DFT (r2SCAN) predicts that Rb3La2YO6 (space group C2/m) has an EFG Vzz (La) of 20.9 ×10²¹ V/m², an asymmetry parameter of the electric field gradient at La of 0.00, a modulus of the lanthanum nuclear quadrupole coupling e²Qq/h of 104 MHz, a highest-frequency La NQR line of 22.3 MHz, an EFG Vzz (Y) of 7.21 ×10²¹ V/m² and an asymmetry parameter of the electric field gradient at Y of 0.00.

DFT (r2SCAN) gives ZnCuPtBa (space group R3m) an EFG Vzz (Ba) of -15.3 ×10²¹ V/m², an asymmetry parameter of the electric field gradient at Ba of 0.00, a modulus of the barium nuclear quadrupole coupling e²Qq/h of 87.0 MHz, a highest-frequency Ba NQR line of 43.5 MHz, an EFG Vzz (Cu) of 6.34 ×10²¹ V/m² and an asymmetry parameter of the electric field gradient at Cu of 0.00.

r2SCAN+rVV10 predicts that CsTlPaCl6 (space group P-31c) has an EFG Vzz (Cl) of 3.73 ×10²¹ V/m², an asymmetry parameter of the electric field gradient at Cl of 0.55, a modulus of the chlorine nuclear quadrupole coupling e²Qq/h of 7.37 MHz and a highest-frequency Cl NQR line of 3.87 MHz.

DFT (r2SCAN) gives Ru2FeTa (space group P4/mmm) an EFG Vzz (Ta) of 5.20 ×10²¹ V/m², an asymmetry parameter of the electric field gradient at Ta of 0.00, a modulus of the tantalum nuclear quadrupole coupling e²Qq/h of 399 MHz, a highest-frequency Ta NQR line of 85.5 MHz, an EFG Vzz (Fe) of -0.91 ×10²¹ V/m² and an asymmetry parameter of the electric field gradient at Fe of 0.00.

DFT (r2SCAN) predicts that GaNi5B (space group P4/mmm) has an EFG Vzz (Ga) of -0.58 ×10²¹ V/m², an asymmetry parameter of the electric field gradient at Ga of 0.00, a modulus of the gallium nuclear quadrupole coupling e²Qq/h of 2.40 MHz, a highest-frequency Ga NQR line of 1.20 MHz, an EFG Vzz (B) of 0.28 ×10²¹ V/m² and an asymmetry parameter of the electric field gradient at B of 0.00.

DFT (r2SCAN) predicts that Pd5Ba2As4 (space group Fmmm) has an EFG Vzz (Ba) of 9.68 ×10²¹ V/m², an asymmetry parameter of the electric field gradient at Ba of 0.35, a modulus of the barium nuclear quadrupole coupling e²Qq/h of 55.3 MHz, a highest-frequency Ba NQR line of 28.2 MHz, an EFG Vzz (As) of 4.08 ×10²¹ V/m² and an asymmetry parameter of the electric field gradient at As of 0.66.

r2SCAN+rVV10 predicts that Hg2Rb2Te2S (space group C2/m) has an EFG Vzz (Rb) of 4.72 ×10²¹ V/m², an asymmetry parameter of the electric field gradient at Rb of 0.29, a modulus of the rubidium nuclear quadrupole coupling e²Qq/h of 15.2 MHz, a highest-frequency Rb NQR line of 7.72 MHz, an EFG Vzz (Te) of 23.8 ×10²¹ V/m² and an asymmetry parameter of the electric field gradient at Te of 0.75.

DFT (r2SCAN) gives scheelite-type HfSiO4 (space group I4_1/a) an EFG Vzz (Hf) of 2.60 ×10²¹ V/m², an asymmetry parameter of the electric field gradient at Hf of 0.00, a modulus of the hafnium nuclear quadrupole coupling e²Qq/h of 212 MHz, a highest-frequency Hf NQR line of 45.4 MHz, an EFG Vzz (Si) of 3.34 ×10²¹ V/m² and an asymmetry parameter of the electric field gradient at Si of 0.00.

DFT (r2SCAN) gives Ni4TiZr2P4 (space group Pm) an EFG Vzz (Ti) of 1.32 ×10²¹ V/m², an asymmetry parameter of the electric field gradient at Ti of 0.75, a modulus of the titanium nuclear quadrupole coupling e²Qq/h of 7.86 MHz and a highest-frequency Ti NQR line of 1.58 MHz.

DFT (r2SCAN) predicts that Zn4Ag2Sr3 (space group C2/m) has an EFG Vzz (Ag) of 9.42 ×10²¹ V/m² and an asymmetry parameter of the electric field gradient at Ag of 0.09.

DFT (r2SCAN) gives Mg6NiIn3 (space group Pnnm) an EFG Vzz (Ni) of 2.70 ×10²¹ V/m², an asymmetry parameter of the electric field gradient at Ni of 0.06, a modulus of the nickel nuclear quadrupole coupling e²Qq/h of 10.6 MHz and a highest-frequency Ni NQR line of 5.29 MHz.

DFT (r2SCAN) predicts that SnCuMg14 (space group P-6m2) has an EFG Vzz (Cu) of -0.05 ×10²¹ V/m², an asymmetry parameter of the electric field gradient at Cu of 0.00, a modulus of the copper nuclear quadrupole coupling e²Qq/h of 0.241 MHz, a highest-frequency Cu NQR line of 0.120 MHz, an EFG Vzz (Sn) of 2.98 ×10²¹ V/m² and an asymmetry parameter of the electric field gradient at Sn of 0.00.

DFT (r2SCAN) predicts that Zn5Ag4Nb (space group P4/mmm) has an EFG Vzz (Nb) of 6.08 ×10²¹ V/m², an asymmetry parameter of the electric field gradient at Nb of 0.00, a modulus of the niobium nuclear quadrupole coupling e²Qq/h of 47.0 MHz and a highest-frequency Nb NQR line of 7.84 MHz.

DFT (r2SCAN) predicts that ZnMgGeO4 (space group Imma) has an EFG Vzz (Mg) of 0.98 ×10²¹ V/m², an asymmetry parameter of the electric field gradient at Mg of 0.16, a modulus of the magnesium nuclear quadrupole coupling e²Qq/h of 4.73 MHz, a highest-frequency Mg NQR line of 1.41 MHz, an EFG Vzz (Zn) of 3.23 ×10²¹ V/m² and an asymmetry parameter of the electric field gradient at Zn of 0.11.

DFT (r2SCAN) predicts that In3AuCa (space group P2_1/m) has an EFG Vzz (Ca) of 1.81 ×10²¹ V/m², an asymmetry parameter of the electric field gradient at Ca of 0.90, a modulus of the calcium nuclear quadrupole coupling e²Qq/h of 1.79 MHz and a highest-frequency Ca NQR line of 0.350 MHz.

r2SCAN+rVV10 predicts that C2H3CdCl2N3S (space group P2_1/c) has an EFG Vzz (Cd) of -6.14 ×10²¹ V/m², an asymmetry parameter of the electric field gradient at Cd of 0.42, an EFG Vzz (S) of 17.0 ×10²¹ V/m², an asymmetry parameter of the electric field gradient at S of 0.66, a modulus of the sulfur nuclear quadrupole coupling e²Qq/h of 28.6 MHz and a highest-frequency S NQR line of 15.3 MHz.

DFT (r2SCAN) gives PtMg3Ca (space group P2_1/m) an EFG Vzz (Ca) of 2.72 ×10²¹ V/m², an asymmetry parameter of the electric field gradient at Ca of 0.69, a modulus of the calcium nuclear quadrupole coupling e²Qq/h of 2.68 MHz and a highest-frequency Ca NQR line of 0.545 MHz.

DFT (r2SCAN) gives RuSb2O6 (space group P4_2/mnm) an EFG Vzz (Ru) of -5.12 ×10²¹ V/m², an asymmetry parameter of the electric field gradient at Ru of 0.17, a modulus of the ruthenium nuclear quadrupole coupling e²Qq/h of 56.9 MHz, a highest-frequency Ru NQR line of 17.0 MHz, an EFG Vzz (Sb) of -3.99 ×10²¹ V/m² and an asymmetry parameter of the electric field gradient at Sb of 0.89.

r2SCAN+U+rVV10 gives K2LiCu2Cl6 (space group C2/m) an EFG Vzz (K) of -0.65 ×10²¹ V/m², an asymmetry parameter of the electric field gradient at K of 0.30, a modulus of the potassium nuclear quadrupole coupling e²Qq/h of 0.953 MHz, a highest-frequency K NQR line of 0.484 MHz, an EFG Vzz (Li) of 0.07 ×10²¹ V/m² and an asymmetry parameter of the electric field gradient at Li of 0.06.

DFT (r2SCAN) predicts that SnK2F6 (space group P-3m1) has an EFG Vzz (F) of 10.7 ×10²¹ V/m² and an asymmetry parameter of the electric field gradient at F of 0.11.

DFT (r2SCAN) gives RbYbF3 (space group Pm-3m) an EFG Vzz (Rb) of 0.00 ×10²¹ V/m², an EFG Vzz (Yb) of 0.00 ×10²¹ V/m², an EFG Vzz (F) of 1.06 ×10²¹ V/m² and an asymmetry parameter of the electric field gradient at F of 0.00.

DFT (r2SCAN) predicts that In9Sn2Bi (space group P4/mmm) has an EFG Vzz (Bi) of 9.20 ×10²¹ V/m², an asymmetry parameter of the electric field gradient at Bi of 0.00, a modulus of the bismuth nuclear quadrupole coupling e²Qq/h of 93.8 MHz and a highest-frequency Bi NQR line of 15.6 MHz.

DFT (r2SCAN) predicts that SrCaCuGe2Si (space group Fmmm) has an EFG Vzz (Sr) of 0.62 ×10²¹ V/m², an asymmetry parameter of the electric field gradient at Sr of 0.81, a modulus of the strontium nuclear quadrupole coupling e²Qq/h of 4.56 MHz, a highest-frequency Sr NQR line of 0.718 MHz, an EFG Vzz (Ca) of 0.22 ×10²¹ V/m² and an asymmetry parameter of the electric field gradient at Ca of 0.32.

DFT (r2SCAN) gives AuCu2Mg8 (space group C2/m) an EFG Vzz (Cu) of -1.05 ×10²¹ V/m², an asymmetry parameter of the electric field gradient at Cu of 0.87, a modulus of the copper nuclear quadrupole coupling e²Qq/h of 5.60 MHz and a highest-frequency Cu NQR line of 3.13 MHz.